DFT results

WC run on PtSbSe (Pmn2_1, #31) (remark: doubtful: it includes the strain energy of another functional's geometry) finished: ΔE relative to P213 = 26.31 meV atom⁻¹
DFT (r2SCAN) run on Sc2PSe (Pmmn, #59) finished: lattice parameter a = 3.797 angstrom, length of lattice vector b = 5.365 angstrom, c lattice constant = 7.704 angstrom, density = 4.229 g/cm3, average nearest-neighbor distance ⟨d_NN⟩ = 2.613 angstrom, minimum distance from P to its nearest neighbors = 2.573 angstrom
PET-MAD-S 1.6 (machine-learned potential) run on InCuLa (P6_3/mmc, #194) (remark: doubtful: the cell's symmetry or starting geometry may have kept it from a lower structure) finished: formation energy from the elements = -0.4 eV/atom
PBEsol+SOC run on C10H14FeN4O12 (P-1), at 2 GPa finished: net spin moment = 0.1 μ_B/atom